We ran vdW-DF2 on Rh6WMg in P4/mmm, tetragonal and found that its electronic density of states near the Fermi level (within about 0.4 eV) is 0.843 states/eV per atom.

We ran r²SCAN+SOC on InLiCa10 in P-1, triclinic and found that its calculated band gap Eg is 0.0 eV.

When Ag2AuBa4 in C2/m, monoclinic is calculated with PET-OMAD-S (machine-learned potential) (remark: without LO-TO splitting), the maximum zone-center phonon frequency (no LO-TO splitting) is 101 cm-1.

We ran DFT (PBEsol) on a manganese substitutional on copper (Mn_{Cu}) in CuNiCo4 in P-6, hexagonal (1 in 6) and found that its unit cell dimension a is 4.265 Å, its cell parameter along the c axis is 4.022 Å, its average bond length at the dopant site (12 nearest neighbors) is 2.463 Å and its ΔV/V (per-atom volumes) is 0.323 %.

We ran r2SCAN meta-GGA on the (11-20) surface of Co3Pd3Ni in R3m (6.5 Å film) and found that its magnetization M is 1.1 μ_B/atom.

When Sn2Rh2YMg in C2/m, monoclinic is calculated with HSE06 hybrid DFT, the calculated band gap Eg is 0.0 eV.

When the (11-20) facet of Cu3NiCo in R3m, rhombohedral (6.2 Å film) is calculated with HSE06 hybrid DFT (remark: doubtful: it includes the strain energy of another functional's geometry), the surface energy γ is 1.5 J/m2.

We ran r2SCAN meta-GGA on Ni2Cu3 in C2/m and found that its magnetization M is 0.2 μ_B/atom.

When In3AlFe6Si6 in P1, triclinic is calculated with DFT (PBEsol), the energy relative to the composition-weighted average of Fe3Al2Si3 and Fe3In2Si3 in their P-1 forms is 1.502 meV per atom.

We ran HISS on a (001) slab of Zn6Ag3Au2 (about 10 Å thick (on the ordered crystal's own axes)) (remark: doubtful) and found that its electronic density of states near the Fermi level (within about 0.2 eV) is 0.229 states/eV per atom.

We ran PET-OMAD-S (machine-learned potential) on the (110) facet of wolframite-type zinc molybdate (3.6 Å film) and found that its surface energy γ is 0.6 J/m2.

When the (010) surface of Ca3Ag2Ge4 in C2/m (4.4 Å film) is calculated with r2SCAN meta-GGA, the work function Φ is 3.5 eV.

When a phosphorus substitutional on oxygen (P_{O}) in inverse perovskite SnSr3O (1 in 7) is calculated with r2SCAN meta-GGA, the substitution energy is 5.0 eV.

When Ga3AlPd10Mg2 in Amm2, orthorhombic is calculated with PET-OMat-S (machine-learned potential), the Voigt–Reuss–Hill shear modulus is 47.15 GPa, the isotropic Young's modulus in the Voigt–Reuss–Hill (VRH) scheme is 126.1 GPa, the largest normal-mode wavenumber at the simulation cell's Brillouin-zone center is 297.2 cm-1, the energy relative to the composition-weighted average of MgPd5Al2 and MgPd5Ga2 in their I4/mmm forms is -0.097 meV per atom, the Poisson's ratio (Voigt–Reuss–Hill average) is 0.337 and the polycrystalline P-wave velocity is 4.571 km/s.

We ran r2SCAN meta-GGA on Br substituting for Se (3-fold site) in a sheet of As2Se3 (1 in 27) (remark: doubtful) and found that its work function Φ is 4.5 eV.

When Cd4TeSe2S in Pm, monoclinic is calculated with PBEsol+D3 (remark: doubtful: it includes the strain energy of another functional's geometry), the energy relative to the composition-weighted average of Cd2SeS and Cd2TeSe in their P3m1 forms is 1.061 meV per atom.